Calculated properties

## Ag2HgGeS2Te2 in Fmm2, orthorhombic, neutral vacant germanium site (Va_Ge), 32-site supercell
r2SCAN results
density of states within about 0.4 eV of the Fermi level: 0.388 states/eV per atom

## CaPdNi3B (calcium palladium nickel boride) in P6/mmm, hexagonal, boron-site gallium (Ga_B), 1 out of 6
HSE06 results
density of states within about 0.4 eV of the Fermi level: 0.287 states/eV per atom

## Sc8C5 in C2/m, Hf substituting for Sc (site 2 of 3), 1 in 16
r2SCAN+SOC results
density of states within about 0.4 eV of the Fermi level: 0.554 states/eV per atom

## ordered Zr0.5Ti0.5NbN2 in P3m1, trigonal, nitrogen-site sulfur (S_N) (next to 3 Nb and 3 Ti), 1 out of 16
r2SCAN results
density of states within about 0.4 eV of the Fermi level: 0.298 states/eV per atom

## AuCu3 intermetallic in P6_3/mmc, hexagonal
r2SCAN-L results
density of states within about 0.4 eV of the Fermi level: 0.322 states/eV per atom

## ordered MgIn0.5Ga0.5 in P4/mmm, tetragonal, indium-site zinc (Zn_In), x_Zn = 12.5%
v2-sregTM results
density of states within about 0.4 eV of the Fermi level: 0.373 states/eV per atom

## SrTiVO5 (strontium titanium vanadium oxide) in C2/c, monoclinic
r2SCAN results
density of states within about 0.4 eV of the Fermi level: 0.215 states/eV per atom
spin polarisation near the Fermi level: 88.46 %
largest spin moment on one atom: 0.703 μB

## ZrCu7Al5 intermetallic in C2, monoclinic
EV93 results
density of states within about 0.4 eV of the Fermi level: 0.293 states/eV per atom

## Y6Au5Sn intermetallic in Cmmm, orthorhombic, neutral tin-on-gold antisite (Sn_Au) (site 2 of 3), 36-site supercell
HSE06 results
density of states within about 0.4 eV of the Fermi level: 0.497 states/eV per atom

## ScPtGe (scandium platinum germanide) in Pnma, orthorhombic, neutral native platinum interstitial (Pt_i), 24-site supercell
r2SCAN results
density of states within about 0.4 eV of the Fermi level: 0.326 states/eV per atom

## Sr3OsO6 (strontium osmium oxide) in P-1, triclinic, neutral vacant strontium site (Va_Sr) (5-fold site), 30-site supercell
PBEsol results
remark: doubtful: the cell, or its vacuum, may be too small for this result
density of states within about 0.4 eV of the Fermi level: 0.482 states/eV per atom

## Ta2WSe4Te2 in P3m1
LDA results
remark: doubtful: the cell's symmetry or starting geometry may have kept it from a lower structure
density of states within about 0.4 eV of the Fermi level: 0.599 states/eV per atom

## MoCo8 in I4/mmm, neutral Mo-on-Co antisite (next to 10 Co and 2 Mo), 27-atom cell
r2SCAN results
density of states within about 0.4 eV of the Fermi level: 0.954 states/eV per atom
spin polarisation near the Fermi level: -33.76 %
net spin moment of the cell: 38.88 μB
largest spin moment on one atom: 1.864 μB

## Ga3Bi intermetallic in P4mm, tetragonal, bismuth-site antimony (Sb_Bi), 1 out of 8
HSE06 results
density of states within about 0.4 eV of the Fermi level: 0.403 states/eV per atom

## Ti4SnN2O in Amm2
HSE06 results
density of states within about 0.4 eV of the Fermi level: 0.398 states/eV per atom

## ordered Hf0.5Ti0.5NiCuGa in P-4m2, tetragonal, neutral hafnium-on-copper antisite (Hf_Cu), 32-site supercell
HISS results
density of states within about 0.4 eV of the Fermi level: 0.284 states/eV per atom